DFT results

t-phase (P42/nmc) Hf0.5Zr0.5O2 with La and Si dopants on 12.5% and 6.25% of the cation sites and compensating vacancies on 3.12% of the O sublattice (stress-free, Hf13Zr13La4Si2O62 SQS supercell, one configuration) was studied in HSE06 hybrid DFT (remark: not checked against measurements; the tetragonal cell is distorted, and is tetragonal only on average), where its computed energy band gap (counting any defect levels) equals 5.5 eV. thermal ALD of Ru on Ru(0001) from Ru3(CO)12, then N2H4 (doses: 10 Pa for 2 s then 100 Pa for 10 s, with 5 s purges) was studied in a mean-field microkinetic model on RPBE//rev-vdW-DF2 (worse than guessing on published processes) (remark: this model missed its lab check; the model has no sink for the precursor's carbon, so any that stays limits growth; unlimited, CVD-like growth from an endless supply of gas), where its net Ru loading per cycle at T = 100 °C equals 1200 atoms/nm², its net Ru loading per cycle at T = 200 °C equals 140000 atoms/nm², its net Ru loading per cycle at T = 300 °C equals 150000 atoms/nm² and its net Ru loading per cycle at T = 400 °C equals 140000 atoms/nm². Within r2SCAN meta-GGA, a Ga atom (neighbours O at 1.79, 1.86 and 1.90 Å; H at 1.59 Å; nearest metal Ga at 3.05 Å; 1.59 Å from the defect) at an O vacancy holding one H (charge 0; as H on metal; the missing O was bonded to 3 Ga; nearest metals Ga at 1.8 Å, Ga at 2.0 Å, Ga at 2.1 Å, Ga at 3.2 Å and Ga at 3.4 Å) in amorphous GaZnO_x (Ga/Zn = 5/1) (remark: a learned potential made the glass; it may ionize in a larger cell; this form is never the stable one in HSE06) is found to have a Ns↑ − Ns↓ in the atom's PAW sphere of 0.005 electrons, a p component of the local spin magnetization in the PAW sphere of 0.009 electrons and a local d spin magnetization in the PAW sphere of 0.006 electrons. aqueous Si-O scission with the HF/H3O⁺ pair as the etchant (Si(OH)2F-OSiH3 cluster for SiO2) (reactants plus 3 explicit H2O, preformed etchant complex conc. 1 M, associative mechanism) was studied in ωB97M-V/SMD//B3LYP-D4 (remark: this method missed its lab check; the change with temperature is unreliable), where its Gibbs free energy of activation ΔG‡ at 80 °C for the greatest climb from the reactants or any previously reached minimum equals 64.0 kJ mol⁻¹ and its log10 of the Eyring rate constant per bond (s⁻¹) at 80 °C and 1 M preassociated etchant equals 3.4. Within ωB97M-V/SMD//B3LYP-D4 with no outer waters, the aqueous conversion of [CeF3(H2O)3] (distorted octahedral, doublet) to [CeF3(H2O)4] (pentagonal bipyramidal, doublet) (atom balance closed with H2O(liq)) (remark: not checked against measurements) is found to have a standard-state Gibbs free energy change (25 °C) of 4.1 kJ mol⁻¹. Within RPBE//rev-vdW-DF2, the reaction Mo((CH3)3CN)2(N(CH3)2)2* + H* → Mo((CH3)3CN)2(N(CH3)2)* + HN(CH3)2* on Mo(110) (remark: this method puts whole depositions too far uphill) is found to have a reaction energy at infinite separation of the adsorbed species of -0.67 eV. Within r2SCAN+rVV10//rev-vdW-DF2, Co(0001) with adsorbed Co(CO)4 (remark: the same calculation in rev-vdW-DF2 missed its lab check; a ligand is bound by another atom than usual; its magnetic state may differ from rev-vdW-DF2's) is found to have an energy of adsorption (negative = exothermic) of -3.48 eV and an E_f (vs. Co(s), CH4(g), H2O(g), H2(g)) of 6.35 eV. the gas-phase dissociative electron attachment e⁻ + TiMeCl → TiMe + Cl⁻ was studied in PBE0-D3(BJ)//ωB97X-D3(BJ) (remark: not checked against measurements), where its minimum energy thermochemically required for the reaction at 0 K equals 1.35 eV.